First-principles data

At the LDA level, Sc$_3$Rh$_2$Pt in P4/mmm (remark: doubtful) shows a density of states within about 0.2 eV of the Fermi level of 0.475 states/eV per atom.
According to PBEsol, Al$_2$RuCu in Fm$\bar{3}$m has a volume of 13.0 Å³/atom.
According to PBEsol, MoCr$_7$ in I4/mmm (+2% isotropic strain within the (001) plane) (remark: without LO-TO splitting) has a highest zone-center phonon of 332 cm-1.
According to PBEsol, AlB$_3$N$_4$ in P$\bar{4}$m2 (+2.4% isotropic strain within the (001) plane) has a computed band gap of 3.11 eV.
At the PET-OMAD-S (machine-learned potential) level, MgSc$_2$In in Fm$\bar{3}$m (remark: without LO-TO splitting) shows a highest zone-center phonon of 250 cm-1.
According to BEEF-vdW, Y$_3$PtZn$_2$ in P4/mmm has a formation energy of -0.67 eV/atom.
At the r²SCAN level, ZrAgPdAl in I$\bar{4}$m2 (constrained to the ZrRhPdAl lattice) shows a resistivity from phonons at 300 K (in the basal plane) of 32.03 μΩ cm, a resistivity from phonons at 300 K (along c) of 52.27 μΩ cm, an electron-phonon coupling constant λ of 0.336 and an electrons' mean free path at 300 K of 6.618 nm.
At the LDA level, AlSCl in P3m1 (+1.5% axial strain in the [1$\bar{1}$00] direction) shows an energy relative to the unstrained cell of 0.992 meV/atom and a uniaxial stress, positive in tension of 1.213 GPa.